crystal & symmetry & method & magnetization M [Bohr magnetons per atom] \\
\hline
iridium bromide IrBr3 & R-3 & r²SCAN+D4 & 0.00 \\
SrGa2P2 & R-3m & r2SCAN & 0.00 \\
potassium palladium bromide K2PdBr5 & P4/mmm & HSEsol & 0.00 \\
lead gadolinium selenide PbGd4Se3 & I4/mmm & r2SCAN & 0.00 \\
RbTaF6 & P63mc & PBE & 0.00 \\
intermetallic Zr5AgPb3 & P6_3/mcm & r2SCAN & 0.03 \\
intermetallic Ti2OsIrCu & I4mm & PBE & 0.00 \\
lithium gallium tin germanide Li3Ga3SnGe2 & P6_3mc & r2SCAN & 0.00 \\